Simulation summary

crystal & space group & case & functional & remark & result & lab value \\
\hline
tetragonal InGa6ScN8 & P-42m, no. 111 & - & LDA & doubtful: it includes the strain energy of another functional's geometry & formation energy per atom -0.73 eV atom⁻¹ & - \\
MnS & Cmc21 & - & GGA-PBEsol & - & density 3.740 g cm⁻³; average nearest-neighbor distance ⟨dNN⟩ 2.314 Å; a 3.813 Å; b lattice parameter 6.412 Å; c-axis length 6.319 Å; ⟨dNN⟩ (S site, 4-fold coordination) 2.325 Å & MnS (cubic): density = 3.99 g/cm³ (298 K) \\
tetragonal CrAuZn2 & P4/mmm, no. 123 & - & PET-OMat-S (machine-learned potential) & not the ground state; without LO-TO splitting & highest optical phonon frequency at Γ 207 cm-1 & - \\
orthorhombic SiGe & Pmm2, no. 25 & (001) in-plane biaxial strain of +2.4%, no out-of-plane cell relaxation & GGA-PBE & - & average nearest-neighbor distance ⟨dNN⟩ 2.437 Å; smallest first-neighbour distance of germanium 2.449 Å; distance from Ge to its farthest first-shell neighbor 2.520 Å & - \\
orthorhombic SnGeTe2 & Pmn2_1, no. 31 & - & rev-vdW-DF2 & - & mean atomic volume 30.0 Å³ per atom & - \\
orthorhombic MnFe6Pt & Cmmm, no. 65 & 4.5 GPa & GGA-PBE & - & magnetic moment per atom 2.10 Bohr magnetons per atom & - \\
monoclinic ScMn5Fe2O12 & C2/m, no. 12 & - & PBE+U & - & a 10.46 Å; b lattice parameter 7.655 Å; c-axis length 7.319 Å; lattice angle β of the conventional cell 134.1 deg & - \\
monoclinic Mg2Cd2SeTe3 & Cm, no. 8 & uniaxially strained by +1.6% along [001] & HSE06@PBE & - & theoretical E_gap 1.91 eV & - \\